Crystal; Case; Functional; Remark; Result
reaction Ru(hfac)2(CO)2* → Ru(hfac)(CO)2* + hfac* on Ru(0001) precovered with 3.8 NH per nm²; 1.59 nm² cell, hfac: hexafluoroacetylacetonate; optB88-vdW//rev-vdW-DF2; "the same calculation in rev-vdW-DF2 missed its lab check on clean surfaces' barriers; DFT didn't follow the whole path"; forward barrier Ea,fwd, referenced to the adsorbed reactant 0.73 eV
the reaction Ir(cyclo[C(CH2)CHCHCHCH])(chd)* → Ir(chd)* + cyclo[C(CH2)CHCHCHCH]* on Ir(100); chd: 1,3-cyclohexadiene; optB88-vdW//rev-vdW-DF2; "the same calculation in rev-vdW-DF2 missed its lab check; an adsorbate's ring lies on the surface, and has nearly left its metal; the barrier may be far too high, as the path may not begin at the reactant's lowest pose"; forward barrier Ea,fwd, referenced to the adsorbed reactant 1.22 eV
*SiI3N(C(CH3)(NCH3))(CH3) → *Me-amd + *SiI3 on CoSi2(110) (Co/Si-term.); Me-amd: N,N'-dimethylacetamidinate; RPBE//rev-vdW-DF2; "a lower, chelated state may have been missed; the saddle is mainly another motion than the bond's breaking; further bonds break past the saddle; the reactant is unbound in this method, so this means little; the top lies below the separated reactants or products"; forward barrier Ea,fwd, referenced to the adsorbed reactant -0.04 eV
the reaction MoCp2Cl2* → Mo(cyclo[CCHCHCHCH])CpCl2* + H* on Mo(110) precovered with 14.3 Al per nm²; 1.75 nm² cell; optB88-vdW//rev-vdW-DF2; the same calculation in rev-vdW-DF2 missed its lab check on clean surfaces' barriers; "forward barrier Ea,fwd, referenced to the adsorbed reactant 0.58 eV; transition-state energy referenced to the vapor-phase reactant -1.06 eV"
the reaction Rh(EtCp)(cod)* → Rh(cyclo[C(CHCH3)CHCHCHCH])(cod)* + H* on Rh(211) precovered with 1.1 (EtCp) per nm²; 1.78 nm² cell, cod: 1,5-cyclooctadiene; optB88-vdW//rev-vdW-DF2; "the same calculation in rev-vdW-DF2 missed its lab check on clean surfaces' barriers; an adsorbate's ring lies on the surface, and has nearly left its metal"; forward barrier Ea,fwd, referenced to the adsorbed reactant 0.93 eV
loss of one H atom from adsorbed CHCOH to the Al/Ru-terminated RuAl(110) surface, leaving CCOH* and H*; -; RPBE//rev-vdW-DF2; -; "forward barrier Ea,fwd, referenced to the adsorbed reactant 0.85 eV; transition-state energy referenced to the vapor-phase reactant -1.72 eV"
adsorbed Si2Cl6 → adsorbed SiCl2SiCl3 + adsorbed Cl on Ni/Si-terminated NiSi(111) bearing 0.6 iPr-dad ligands per nm²; 1.54 nm² cell, iPr-dad: 1,4-diisopropyl-1,4-diazabutadiene; rev-vdW-DF2; this method missed its lab check on clean surfaces' barriers; "forward barrier Ea,fwd, referenced to the adsorbed reactant 0.55 eV; transition-state energy referenced to the vapor-phase reactant -0.11 eV"
the reaction CH2N* → CH2* + N* on Al-terminated Ni2Al3(10-11); -; RPBE//rev-vdW-DF2; a structure isn't fully relaxed; forward barrier Ea,fwd, referenced to the adsorbed reactant 1.05 eV